DFT results

## InGaZnO4 in the amorphous phase, O atom (bonded to 2 In and 2 Ga; 3.80 Å from the defect) at interstitial H (charge -1; as H on metal; nearest metals Ga at 1.9 Å, In at 1.9 Å, Ga at 3.2 Å, Ga at 3.2 Å and Ga at 3.4 Å)
r2SCAN results
remark: such values missed their lab check; a learned potential made the glass; usually not the lowest form at this charge; includes a lasting rearrangement of the glass
¹⁷O quadrupole coupling constant (C_Q): 2.70 MHz
asymmetry η_Q of the quadrupole coupling tensor: 0.32

## In-Ga-Zn oxide (amorphous, 1:1:4 metal atomic ratio), O atom (bonded to 4 Zn; 2.63 Å from the defect) at an O vacancy holding two H (charge 0; as two H on metals; the missing O was bonded to 1 In and 3 Zn; nearest metals Zn at 1.9 Å, Zn at 2.1 Å, Zn at 2.3 Å, In at 2.6 Å and Zn at 3.1 Å)
r2SCAN results
remark: such values missed their lab check; a learned potential made the glass; the sign means little, as η is near 1
¹⁷O quadrupole coupling constant (C_Q): -2.39 MHz
asymmetry η_Q of the quadrupole coupling tensor: 0.90